First-principles data

* amorphous Al2O3 with 7.2 OH per nm², reaction Mo(cht)(CO)3 → Mo(cht)(CO)2* + CO (Mo(cht)(CO)3 = tricarbonyl(cycloheptatriene)molybdenum) at a full inhibitor layer of aniline (bound by aniline + OH* → C6H6N* + H2O; 4.5 per nm²), 1.11 nm² cell, gas at 10 Pa: transition-state theory on r²SCAN+rVV10 (remark: not checked against measurements; a structure isn't fully relaxed; from a constrained structure, not a true saddle; one patch of a glass that a learned potential made; other bonds change too; the final products' energy is unknown; the slab has a lower form; with estimated vibrations) log10 of the net turnover frequency in s⁻¹ at 150 °C, neglecting competing reactions -96.4, log10 of the net turnover frequency in s⁻¹ at 250 °C, neglecting competing reactions -78.4, log10 of the net turnover frequency in s⁻¹ at 350 °C, neglecting competing reactions -66.2
* bare Mo(110) surface, reaction [C4H9O3P]H* + MoOCl4 → [C4H9O3P]MoOCl3* + HCl at a full inhibitor layer of butylphosphonic acid (bound by BuPO3H2 → PC4H10O3* + ½ H2; 5.9 per nm²), 1.54 nm² slab cell, gas phase at 10 Pa: transition-state theory on r²SCAN+rVV10 (remark: not checked against measurements; each molecule is taken to wait as the bound ion; from a constrained structure, not a true saddle; its electronic state is in doubt; the adsorbed precursor is ionized, so this holds only at about one per cell; the final products' energy is unknown; with estimated vibrations) log10 of the net turnover frequency in s⁻¹ at 250 °C, neglecting competing reactions -36.5, log10 of the net turnover frequency in s⁻¹ at 400 °C, neglecting competing reactions -25.7, log10 of the net turnover frequency in s⁻¹ at 550 °C, neglecting competing reactions -20.2
* (101)-oriented α-cristobalite SiO2 capped with 4.9 Cl atoms per nm² of surface, reaction Cl* + aniline → NHPh* + HCl, 1.63 nm² slab cell, gas phase at 10 Pa: transition-state theory on rev-vdW-DF2//r²SCAN+rVV10 (remark: this method missed its lab check on sticking probabilities) log10 of the net turnover frequency in s⁻¹ at 150 °C, neglecting competing reactions -10.7, log10 of the net turnover frequency in s⁻¹ at 250 °C, neglecting competing reactions -8.9, log10 of the net turnover frequency in s⁻¹ at 350 °C, neglecting competing reactions -7.7, log10 of the net turnover frequency in s⁻¹ at 450 °C, neglecting competing reactions -6.8
* non-crystalline Si3N4 with 4.3 surface NH2 and 4.3 surface NH per square nanometer, reaction [C3H4F3S]* + MoCl5 → Cl* + [C3H4F3S]MoCl4 at a full inhibitor layer of CF3C2H4SH (bound by CF3C2H4SH + NH2* → C3H4SF3* + NH3; 3.4 per nm²), less one molecule per cell,, 1.16 nm² slab cell, gas phase at 10 Pa: transition-state theory on rev-vdW-DF2//r²SCAN+rVV10 (remark: not checked against measurements; its edge-sharing tetrahedra may be unusually reactive; one patch of a glass that a learned potential made; the reference layer relaxed to a lower form; the slab has a lower form; with estimated vibrations) log10 of the net turnover frequency in s⁻¹ at 250 °C, neglecting competing reactions -3.4, log10 of the net turnover frequency in s⁻¹ at 400 °C, neglecting competing reactions -2.9, log10 of the net turnover frequency in s⁻¹ at 550 °C, neglecting competing reactions -2.6
* bare W(110) surface, reaction Mo(NMe2)4 → C8H23MoN4* + H* (by C-H scission; Mo(NMe2)4 = tetrakis(dimethylamido)molybdenum) at a full inhibitor layer of bis(dimethylamino)dimethylsilane (bound by SiMe2(NMe2)2 → SiC4H12N* + C2H6N*; 1.3 per nm²), 1.48 nm² slab cell, gas phase at 10 Pa: transition-state theory on r²SCAN+rVV10 (remark: not checked against measurements; assumes that the H is carried off; with estimated vibrations) log10 of the net turnover frequency in s⁻¹ at 150 °C, neglecting competing reactions -17.0, log10 of the net turnover frequency in s⁻¹ at 250 °C, neglecting competing reactions -14.9, log10 of the net turnover frequency in s⁻¹ at 350 °C, neglecting competing reactions -13.5
* bare Ru(0001) surface, reaction HfCl4 → HfCl3* + Cl* at a full inhibitor layer of diethyl disulfide (bound by Et2S2 → 2 C2H5S*; 2.5 per nm²), 1.57 nm² slab cell, gas phase at 10 Pa: transition-state theory on r²SCAN+rVV10 (remark: not checked against measurements; the inhibitors move aside, over an unknown barrier; the product can fall back, so it assumes a further step that takes 1 s; the top may be a constrained point on the way into the layer; with estimated vibrations) log10 of the net turnover frequency in s⁻¹ at 150 °C, neglecting competing reactions -3.0, log10 of the net turnover frequency in s⁻¹ at 250 °C, neglecting competing reactions -3.7, log10 of the net turnover frequency in s⁻¹ at 350 °C, neglecting competing reactions -5.1
* amorphous Ta2O5 surface bearing 4.7 OH groups per nm², reaction [C2H3O2]* + MoCl5 → Cl* + [C2H3O2]MoCl4* at a full inhibitor layer of acetic acid (bound by AcOH + OH* → C2H3O2* + H2O; 3.9 per nm²), less one molecule per cell,, 1.27 nm² slab cell, gas phase at 10 Pa: transition-state theory on optB88-vdW//r²SCAN+rVV10 (remark: not checked against measurements; a higher saddle may lie on the way; an unconfirmed saddle; in the adsorbed product the ligand only bridges to the surface; one patch of a glass that a learned potential made; other bonds change too; the product can fall back, so it assumes a further step that takes 1 s; the slab has a lower form; with estimated vibrations) log10 of the net turnover frequency in s⁻¹ at 250 °C, neglecting competing reactions -2.1, log10 of the net turnover frequency in s⁻¹ at 400 °C, neglecting competing reactions -2.0, log10 of the net turnover frequency in s⁻¹ at 550 °C, neglecting competing reactions -3.9
* amorphous HfO2 surface bearing 6.7 OH groups per nm², reaction [C4H9S]* + Ru(tmm)(CO)3 → [C4H9S]Ru(tmm)(CO)2* + CO (Ru(tmm)(CO)3 = tricarbonyl(trimethylenemethane)ruthenium) at a full inhibitor layer of butanethiol (bound by BuSH + OH* → C4H9S* + H2O; 3.3 per nm²), 1.19 nm² slab cell, gas phase at 10 Pa: transition-state theory on ωB97M-V//r²SCAN+rVV10 (remark: not checked against measurements; an unconfirmed saddle; one patch of a glass that a learned potential made; with estimated vibrations) log10 of the net turnover frequency in s⁻¹ at 150 °C, neglecting competing reactions -10.8, log10 of the net turnover frequency in s⁻¹ at 250 °C, neglecting competing reactions -8.7, log10 of the net turnover frequency in s⁻¹ at 350 °C, neglecting competing reactions -7.3
* amorphous TiO2 surface bearing 4.1 OH groups per nm², reaction Hf(OtBu)4 → Hf(OtBu)3* + OtBu* (Hf(OtBu)4 = tetrakis(tert-butoxo)hafnium), 1.46 nm² slab cell, gas phase at 10 Pa: transition-state theory on HSE06-D3(BJ)//r²SCAN+rVV10 (remark: r2SCAN+rVV10 missed its lab check on sticking probabilities; crowded by its periodic images; one patch of a glass that a learned potential made; the product can fall back, so it assumes a further step that takes 1 s; the product is barely a minimum) log10 of the net turnover frequency in s⁻¹ at 150 °C, neglecting competing reactions -2.7, log10 of the net turnover frequency in s⁻¹ at 250 °C, neglecting competing reactions -2.0, log10 of the net turnover frequency in s⁻¹ at 350 °C, neglecting competing reactions -1.5, log10 of the net turnover frequency in s⁻¹ at 450 °C, neglecting competing reactions -1.6
* bare Cu(111) surface, reaction HfCp(NMe2)3 → C11H22HfN3* + H* (by C-H scission; HfCp(NMe2)3 = (cyclopentadienyl)tris(dimethylamido)hafnium), 0.88 nm² slab cell, gas phase at 10 Pa: transition-state theory on rev-vdW-DF2//r²SCAN+rVV10 (remark: this method missed its lab check on sticking probabilities; assumes that the H is carried off; crowded by its periodic images) log10 of the net turnover frequency in s⁻¹ at 150 °C, neglecting competing reactions 2.5, log10 of the net turnover frequency in s⁻¹ at 250 °C, neglecting competing reactions 1.6, log10 of the net turnover frequency in s⁻¹ at 350 °C, neglecting competing reactions 0.9, log10 of the net turnover frequency in s⁻¹ at 450 °C, neglecting competing reactions 0.5
* Cu2O(100) model of the Cu native oxide, with 5.6 bridging OH sites per nm², reaction O-H* + Hf(NO3)4 → O-Hf(NO3)3* + HNO3, 1.43 nm² slab cell, gas phase at 10 Pa: transition-state theory on r²SCAN+rVV10 (remark: this method missed its lab check on sticking probabilities) log10 of the net turnover frequency in s⁻¹ at 150 °C, neglecting competing reactions 4.1, log10 of the net turnover frequency in s⁻¹ at 250 °C, neglecting competing reactions 4.0, log10 of the net turnover frequency in s⁻¹ at 350 °C, neglecting competing reactions 4.0, log10 of the net turnover frequency in s⁻¹ at 450 °C, neglecting competing reactions 4.0